First-principles data

Calculations on RuRhPt2 (space group Cm) with DFT-r2SCAN yield an ε″ (interband, 3 eV) of 15 and an ε″ (interband, 5 eV) of 4.6.